| Compound | Space group | System | Functional | Result |
|---|---|---|---|---|
| KLiTa2O6 | R3 | - | r²SCAN | a-axis lattice constant 5.550 angstrom; unit cell dimension c 13.91 angstrom |
| CsTlClI | P4mm | Se substituting for Cl, 12.5% Se | GGA-PBE | total spin moment per cell 1 μ_B; maximum local spin moment 0.199 μ_B |
| CuGaSSe | Cc | neutral Se vacancy defect (Vac_Se), in-plane biaxial strain of +0.75%, (001)-oriented ({001} in the tetragonal setting), supercell size 32 atoms, elemental reference states | SevenNet-l3i5 (machine-learned potential) | defect formation enthalpy ΔHf 2.3 eV |
| Nb2Mo3 | I4/mmm | (110) facet, film 6.7 angstroms in thickness | r²SCAN | mean nearest-neighbour distance 2.691 angstrom; slab thickness d between the centres of the outermost atoms 4.556 angstrom; closest atom–atom distance 2.643 angstrom |